* the reaction Si2H6* → SiH3SiH2* + H* on Si-terminated C54-TiSi2(111) precovered with 4.4 CH3CH(CH3)O per nm², 1.36 nm² cell: r2SCAN+rVV10//rev-vdW-DF2 (remark: not checked against measurements; the surface itself rearranges; the layer rearranges into a lower form than its reference; an adsorbed state may be short-lived; the layer rearranges into a higher form than its reference, and a lower one may exist; the layer has a lower arrangement that the search missed; the search may have missed a lower arrangement of the layer) reaction energy (each species adsorbed separately) 0.44 eV